Compound, System, Theory, Remark, Result
gaseous WF6(thf), name: hexafluoro(tetrahydrofuran)tungsten, binary-encounter-Bethe (BEB) theory on G0W0 levels//ωB97X-D3(BJ), not checked against measurements, maximum total ionisation cross section by electron impact 22.9 Å²; electron energy at the peak of the ionisation cross section 98 eV
gaseous PH2(NEtMe), name: (ethylmethylamino)phosphine, binary-encounter-Bethe (BEB) theory on Hartree-Fock orbitals with an ωB97M-V threshold, this method missed its lab check, maximum total ionisation cross section by electron impact 14.5 Å²